Calculated properties

K2SeBr6 in Fm-3m, #225, +1% [111] uniaxial strain
functional: PBE+D3
remark: doubtful
CBM effective mass: 0.35 m₀

Cd5ZnS3Se3 in P3m1, #156, (0001) plane strained biaxially by +1%, remaining dimensions unchanged
functional: LDA
strain energy: 1.783 meV atom⁻¹
average in-plane stress (σ_xx + σ_yy)/2 (tensile > 0): 1.330 GPa

GeS, freestanding sheet, in-plane uniaxial ε = +2.4%, ⊥ shortest lattice translation
functional: PBEsol
lowest q = 0 optical phonon frequency ν_opt (minus sign if imaginary): 84.14 cm⁻¹

Ba3HfTi2O9 (barium hafnium titanium oxide) in Pmm2, #25, -0.8% [010] uniaxial strain
functional: PBEsol
remark: doubtful
hole effective mass (harmonic mean over directions): 1.221 m₀

tetragonal AgGaS2
functional: PBEsol
ΔH_f: -0.5 eV per atom
measured: formation enthalpy = -302.8 kJ/mol (298 K, EMF)

Sn-Pb compound SnPb3 in P3m1, #156
functional: r²SCAN+SOC
remark: doubtful
DOS at the Fermi level: 0.229 states/eV per atom

skutterudite CeRu4P12
functional: r²SCAN
atomic volume: 15 Å³ per atom

Cu2MnSnTe4 in I-42m
functional: PBEsol
mean density of states in a window of roughly ±0.2 eV centred on E_F: 0.282 states/eV per atom
spin polarisation near the Fermi level: -0.49 %
maximum local spin moment: 3.913 μB

beta-tin Ge in I41/amd, #141
functional: PBE
mean density of states in a window of roughly ±0.2 eV centred on E_F: 0.409 states/eV per atom
mean carrier speed at the Fermi energy: 13.21 10⁵ m/s

Hf2ZrO6 (hafnium zirconium oxide) in P-3m1, #164
functional: PBE
atomic volume: 11 Å³ per atom

RbAgF3 (rubidium silver fluoride) in Pm-3m, #221, initial space group Cmmm
functional: PBE+D3(BJ)
remark: doubtful: it includes the strain energy of another functional's geometry
energy per atom referenced to the Pm-3m structure: 0.20 meV atom⁻¹

Cr-Sn compound CrSn2 in Fddd, #70
functional: PBE
remark: not the ground state
net magnetic moment μ: 0.4 μB per atom

marcasite-type FeSe2
functional: LDA
computed E_g (direct): 0.911 eV

ZnCrF5 in C2/c
functional: PBE+U
ΔH_f: -2.8 eV per atom

Ga7As6Sb in I-4m2, #119, +1.6% equibiaxial strain in (001)
functional: GFN1-xTB (tight binding)
strain energy: 3.029 meV atom⁻¹
average in-plane stress (σ_xx + σ_yy)/2 (tensile > 0): 1.185 GPa

MgCdSn2O6 in R3, at 6 GPa
functional: PBE
unit-cell edge length a: 5.401 Å
c: 14.31 Å
crystal density: 6.476 g/cm3
mean nearest-neighbour distance: 2.070 Å
shortest O–neighbor distance in the first coordination shell: 2.047 Å
maximum first-shell bond length around oxygen: 2.200 Å